| crystal | symmetry | system | method | total magnetization of the cell [μB] | maximum local spin moment [μB] |
|---|---|---|---|---|---|
| HfSi2N4 | Pm, monoclinic | silicon-site gallium (site 4 of 4), 25% Ga | PBE | 0.995 | 0.180 |
| perovskite KNiF3 | Pm-3m | Tl substituting for K, 1 in 6 | r2SCAN | 0.000 | 1.706 |